DFT results

At the r2SCAN+U+rVV10 level, Co<sub>12</sub>[BO(OH)<sub>2</sub>](OH)<sub>23</sub> [P1] shows a cell volume per atom of 9.9 Å^3/atom.